First-principles data

monoclinic GaIn5Se4Te2 in Cm, No. 8, 2D sheet, 1L
functional: PBE+D3(BJ)
cleavage energy: 0.3 J/m²

Pb3Si2C3 in P3m1, sheet, 2 layers
functional: rev-vdW-DF2
remark: doubtful
cleavage energy: 0.6 J/m²

monoclinic HfS3SeSn in Cm, No. 8, 2D sheet, 2 ML
functional: PBE+D3(BJ)
cleavage energy: 0.4 J/m²

monoclinic ordered Hf0.5Zr0.5S2 in C2/m, No. 12, 2D sheet, 2 ML
functional: MACE-MPA-0+D3(BJ) (machine-learned potential)
cleavage energy: 0.4 J/m²

tetragonal BiOI in P4/nmm, sheet, 2 layers
functional: PBE+D3(BJ)
cleavage energy: 0.3 J/m²

monoclinic ordered InSe0.5S0.5 in Pm, No. 6, 2D sheet, 2 ML
functional: r2SCAN+D3(BJ)
cleavage energy: 0.3 J/m²

trigonal SeTeZr in P3m1, No. 156, 2D sheet, 2 ML
functional: PBE+D3(BJ)
cleavage energy: 0.5 J/m²

WSSe in R3m, sheet, 1 layer
functional: PBE+D3(BJ)
cleavage energy: 0.6 J/m²

rhombohedral Sb2Se2Te in R3m, No. 160, 2D sheet, 2 ML
functional: PET-MAD-S 1.6+D3(BJ) (machine-learned potential)
cleavage energy: 0.4 J/m²

hexagonal IMoP in P6_3mc, No. 186, 2D sheet, 4 ML
functional: rev-vdW-DF2
cleavage energy: 1.0 J/m²

rhombohedral AsAuBiBr in R3m, No. 160, 2D sheet, 1L
functional: PBE+D3(BJ)
cleavage energy: 0.4 J/m²

1T-S2Ta, 2D sheet, 4 ML
functional: PBE+D3(BJ)
cleavage energy: 0.6 J/m²

TlGaSSe in P3m1, sheet, 1 layer
functional: DFT (LDA)
cleavage energy: 0.2 J/m²

rhombohedral S2SiTa2 in R-3m, No. 166, 2D sheet, 1L
functional: PBE+D3(BJ)
cleavage energy: 0.6 J/m²

graphite (C) in P6_3/mmc, No. 194, 2D sheet, 2 ML
functional: r2SCAN+rVV10
cleavage energy: 0.4 J/m²

rhombohedral ordered In0.5Ga0.5S in R3m, No. 160, 2D sheet, 1L
functional: PET-OMAD-S+D3(BJ) (machine-learned potential)
cleavage energy: 0.4 J/m²